We ran PET-MAD-S 1.6 (machine-learned potential) on HfMoN₂ [P6̄m2] and found that its formation energy per atom is -1.07 eV/atom.
When ReAg [Cmmm] is calculated with GGA-PBE, the formation energy per atom is 0.70 eV/atom.
When PbTiO3 (tetragonal, P4mm) is measured, the formation enthalpy is -1145.2 kJ/mol (298 K). We ran BLYP on cubic lead(II) titanate and found that its formation energy per atom is -2.47 eV/atom.
We ran GGA-PBE on ZrSn₂N₄ [Pm] and found that its formation energy per atom is -0.22 eV/atom.
We ran rev-vdW-DF2 on W₂Ti₂SeSTe₆ [Pm] and found that its formation energy per atom is -0.46 eV/atom.
When Pb₂ZrSnO₆ [Amm2] is calculated with GGA-PBEsol, the formation energy per atom is -2.04 eV/atom.
We ran r²SCAN on Ga₂AlAs₃ [Cm] (Cm configuration, 44% heteroatomic pairs) (remark: doubtful: it includes the strain energy of another functional's geometry) and found that its formation energy per atom is -0.51 eV/atom.
We ran PET-OMAD-S (machine-learned potential) on Nb₆As₅P [C2] and found that its formation energy per atom is -0.80 eV/atom.
When In4GeO8 [C2/m] is calculated with revPBE (remark: doubtful: it includes the strain energy of another functional's geometry), the formation energy per atom is -1.33 eV/atom.
When HfZr₂SiS₈ [P4̄m2] is calculated with GGA-PBE, the formation energy per atom is -0.98 eV/atom.
When InB₃N₄ [Imm2] is calculated with PET-MAD-S 1.6+D3(BJ) (machine-learned potential), the formation energy per atom is -0.20 eV/atom.
When Mn₄PtHg [Pmc2₁] is calculated with GGA-PBE, the formation energy per atom is 0.07 eV/atom.
We ran GGA-PBE on ordered Al₀.₅Ga₀.₅P [P4̄m2] (P4̄m2 configuration, 22% heteroatomic pairs) and found that its formation energy per atom is -0.52 eV/atom.
We ran GGA-PBEsol on In₄CN₃ [Pm3̄m] and found that its formation energy per atom is 0.49 eV/atom.
When Ga5AlSb6 [Cm] is calculated with GGA-PBEsol, the formation energy per atom is -0.12 eV/atom.
We ran PBE+U on NaCdNiF₆ [P3̄1c] and found that its formation energy per atom is -2.37 eV/atom.
When YScTa2O8 [C2] is calculated with MACE-MPA-0 (machine-learned potential), the formation energy per atom is -3.35 eV/atom.
When YRh₅ [P6/mmm] is calculated with GGA-PBEsol, the formation energy per atom is -0.26 eV/atom.
We ran GGA-PBE on Tm2Ni7AlAs3 [I-4m2] and found that its formation energy per atom is -0.66 eV/atom.
When HfO2 (P21/c) is measured, the formation enthalpy is -1144.7 kJ/mol, or -3.9547 eV/atom (monoclinic, 298 K). We ran RPBE on m-hafnium(IV) oxide (remark: doubtful: it includes the strain energy of another functional's geometry) and found that its formation energy per atom is -3.27 eV/atom.
When GaAlAsSb [P3m1] is calculated with GGA-PBE, the formation energy per atom is -0.22 eV/atom.
We ran GGA-PBE on Fe3SnGe [R3m] and found that its formation energy per atom is -0.03 eV/atom.
We ran SevenNet-l3i5 (machine-learned potential) on Cd₂OFCl [Cmme] and found that its formation energy per atom is -1.36 eV/atom.
We ran GGA-PBEsol on ordered Mg₀.₇₅Zn₀.₂₅O [P4/mmm] and found that its formation energy per atom is -2.42 eV/atom.